Computed values

1. Li3 S4 Sb1 in Pmn21, orthorhombic: an optimally tuned hybrid (PBE-based, with a spin-orbit correction) calculated difference between the minimum direct gap and the fundamental gap with the optimally tuned hybrid functional 0.07 eV
2. LiInO2 in I41/amd: an optimally tuned hybrid (PBE-based, with a spin-orbit correction) calculated difference between the minimum direct gap and the fundamental gap with the optimally tuned hybrid functional 0.79 eV
3. S3 Se1 Sr4 in C2/m, monoclinic: an optimally tuned hybrid (PBE-based, with a spin-orbit correction) calculated difference between the minimum direct gap and the fundamental gap with the optimally tuned hybrid functional 0.41 eV
4. Ge6 N8 Ra1 in Imm2, orthorhombic: an optimally tuned hybrid (PBE-based, with a spin-orbit correction) calculated difference between the minimum direct gap and the fundamental gap with the optimally tuned hybrid functional 0.36 eV
5. Cu2CdSiTe2Se2 in Fmm2: an optimally tuned hybrid (PBE-based, with a spin-orbit correction) calculated difference between the minimum direct gap and the fundamental gap with the optimally tuned hybrid functional 0.00 eV
6. MgAl2O4 spinel in Fd-3m, cubic: an optimally tuned hybrid (PBE-based) calculated difference between the minimum direct gap and the fundamental gap with the optimally tuned hybrid functional 0.01 eV, optimally tuned α_SR 36.0 %, spread of the Wannier function used for tuning 0.86 Å²
7. Al1 B1 Mg1 O4 in Pnma, orthorhombic: an optimally tuned hybrid (PBE-based) calculated difference between the minimum direct gap and the fundamental gap with the optimally tuned hybrid functional 0.07 eV, optimally tuned α_SR 35.7 %, spread of the Wannier function used for tuning 0.82 Å²
8. ZnScGaO4 in R3m: an optimally tuned hybrid (PBE-based, with a spin-orbit correction) calculated difference between the minimum direct gap and the fundamental gap with the optimally tuned hybrid functional 0.00 eV
9. Mg2B2O5 in P-1: an optimally tuned hybrid (PBE-based) calculated difference between the minimum direct gap and the fundamental gap with the optimally tuned hybrid functional 0.10 eV, optimally tuned α_SR 37.9 %, spread of the Wannier function used for tuning 0.88 Å²
10. B1 BaO: an optimally tuned hybrid (PBE-based, with a spin-orbit correction) calculated difference between the minimum direct gap and the fundamental gap with the optimally tuned hybrid functional 0.00 eV
11. B2 Cu2 S1 Se3 in C2, monoclinic: an optimally tuned hybrid (PBE-based, with a spin-orbit correction) calculated difference between the minimum direct gap and the fundamental gap with the optimally tuned hybrid functional 0.00 eV
12. kesterite-type Ag2ZnGeS4: an optimally tuned hybrid (PBE-based, with a spin-orbit correction) calculated difference between the minimum direct gap and the fundamental gap with the optimally tuned hybrid functional 0.00 eV
13. Ba2 O7 Ta2 in Cmcm, orthorhombic: an optimally tuned hybrid (PBE-based, with a spin-orbit correction) calculated difference between the minimum direct gap and the fundamental gap with the optimally tuned hybrid functional 0.00 eV
14. Ag1 Ga1 Se4 Zn2 in I-42m, tetragonal: an optimally tuned hybrid (PBE-based, with a spin-orbit correction) calculated difference between the minimum direct gap and the fundamental gap with the optimally tuned hybrid functional 0.00 eV
15. antiperovskite Mg3SbN: an optimally tuned hybrid (PBE-based, with a spin-orbit correction) calculated difference between the minimum direct gap and the fundamental gap with the optimally tuned hybrid functional 0.13 eV
16. O9 Sc2 Te3 in P21/c, monoclinic: an optimally tuned hybrid (PBE-based, with a spin-orbit correction) calculated difference between the minimum direct gap and the fundamental gap with the optimally tuned hybrid functional 0.03 eV
17. brownmillerite Sr2In2O5 in Ima2: an optimally tuned hybrid (PBE-based, with a spin-orbit correction) calculated difference between the minimum direct gap and the fundamental gap with the optimally tuned hybrid functional 0.00 eV
18. Au1 Ba1 O2 in C2/m, monoclinic: an optimally tuned hybrid (PBE-based, with a spin-orbit correction) calculated difference between the minimum direct gap and the fundamental gap with the optimally tuned hybrid functional 0.25 eV
19. S2 Sn1 in R-3m, rhombohedral: an optimally tuned hybrid (PBE-based, with a spin-orbit correction) calculated difference between the minimum direct gap and the fundamental gap with the optimally tuned hybrid functional 0.25 eV
20. Ca2Mg2CuP3 in P63/mmc: an optimally tuned hybrid (PBE-based, with a spin-orbit correction) calculated difference between the minimum direct gap and the fundamental gap with the optimally tuned hybrid functional 1.15 eV
21. benitoite-type BaSi4O9: an optimally tuned hybrid (PBE-based, with a spin-orbit correction) calculated difference between the minimum direct gap and the fundamental gap with the optimally tuned hybrid functional 0.21 eV
22. O6 Sn1 Ti2 in P-31m, trigonal: an optimally tuned hybrid (PBE-based, with a spin-orbit correction) calculated difference between the minimum direct gap and the fundamental gap with the optimally tuned hybrid functional 0.50 eV
23. Ba1 Cu1 S3 Sc1 in Cmcm, orthorhombic: an optimally tuned hybrid (PBE-based, with a spin-orbit correction) calculated difference between the minimum direct gap and the fundamental gap with the optimally tuned hybrid functional 0.24 eV
24. Ca1 F6 Mg2 in P-31m, trigonal: an optimally tuned hybrid (PBE-based) calculated difference between the minimum direct gap and the fundamental gap with the optimally tuned hybrid functional 0.02 eV, optimally tuned α_SR 47.7 %, spread of the Wannier function used for tuning 0.56 Å²